First-principles data

PET-MAD (a learned potential, unrelaxed) run on Se in a void on the film side of the a-Ti₀.₅₀Si₀.₅₀/Si interface (wide sample 2, site 1, coordinated by 2 Ti and 5 Si) finished: segregation energy relative to the bulk = -1.11 eV